Calculated properties

We ran RPBE on Zr/Ni(111) (single adatom) and found that its d_min(adatom–Ni) at the lowest-energy adsorption site is 2.34 angstrom, its vertical adatom height in the most favourable adsorption site, referenced to the clean surface's outermost atom is 1.77 angstrom, its Bader charge q in the most favorable site is 1.15 e, its unsigned Hirshfeld spin moment of the adatom in its ground-state adsorption site is 0.25 μ_B and its hcp-site energy referenced to the fcc site is -0.095 eV.